Computed values

Formula & Space group & observed & Theory & Result \\
\hline
tetragonal ordered InSb$_{0.25}$As$_{0.75}$ & I-42m & - & HSE06 & calculated bandgap 0.3 eV \\
anti-K2NiF4-type Ba$_{4}$As$_{2}$O & - & - & r2SCAN+rVV10 & ρ 5.23 g/cm³; E$_{compound}$ − E$_{competing}$ phases -28 meV atom⁻¹; cohesive energy (E$_{coh}$) 4.36 eV per atom \\
tetragonal PbRu$_{2}$Pu$_{3}$ & P4/mmm & - & PBE & magnetic moment 1.4 μB/atom \\
tetragonal SrBeC$_{2}$N$_{4}$ & I-42d & - & r2SCAN & high-frequency dielectric constant ε$_{∞}$ (r2SCAN) 3.30 \\
Cu2ZnSiSe4 & Pc & - & r2SCAN & magnetic moment 0.0 μB/atom \\
orthorhombic Mn$_{3}$CP & Cmcm & - & r2SCAN & ρ 6.28 g/cm³; E$_{compound}$ − E$_{competing}$ phases 47 meV atom⁻¹; cohesive energy (E$_{coh}$) 4.44 eV per atom; electronic density of states at the Fermi level N(E$_{F}$) 0.42 per eV per atom \\
rhombohedral AuCs$_{3}$C$_{4}$ & R-3m & - & HSE06 & calculated bandgap 3.8 eV \\
alpha-Sb$_{2}$O$_{3}$ & - & band gap 4.2 eV (senarmontite) & HSE06 & calculated bandgap 4.2 eV \\
monoclinic Sn$_{4}$Ge$_{3}$As$_{2}$Te$_{7}$ & Cm & - & r2SCAN+rVV10 & formation energy per atom -0.1 eV per atom \\
orthorhombic TaNdO$_{4}$ & Pnma & - & r2SCAN+rVV10 & formation energy per atom -3.5 eV per atom \\
orthorhombic TaZnCuSe$_{4}$ & I222 & - & vdW-DF-cx & formation energy per atom -0.5 eV per atom \\
Cr3BC & Cmcm & - & r2SCAN & largest atomic magnetic moment 0.92 μ_B; abs((N_↑ − N_↓)/(N_↑ + N_↓)) at E$_{F}$ 0.0 % \\
tetragonal Sn$_{2}$Ir$_{2}$RuZr$_{2}$ & P-4m2 & - & PBE & magnetic moment 0.0 μB/atom \\
tetragonal GaMn$_{2}$La$_{2}$Ge$_{3}$ & I-4m2 & - & r2SCAN & largest atomic magnetic moment 3.76 μ_B; volume magnetization μ$_{0M}$ 0.00 T; abs((N_↑ − N_↓)/(N_↑ + N_↓)) at E$_{F}$ 1 %; ferromagnetic stabilization energy relative to the lowest competing magnetic order -114 meV per magnetic atom \\
Cr3Te2Se2 & C2/m & - & PBE & ρ 6.34 g/cm³; E$_{compound}$ − E$_{competing}$ phases 7 meV atom⁻¹; cohesive energy (E$_{coh}$) 3.54 eV per atom; electronic density of states at the Fermi level N(E$_{F}$) 0.58 per eV per atom \\
orthorhombic TiAg$_{2}$BaSe$_{4}$ & I222 & - & r2SCAN & ρ 5.46 g/cm³; cohesive energy (E$_{coh}$) 3.96 eV per atom \\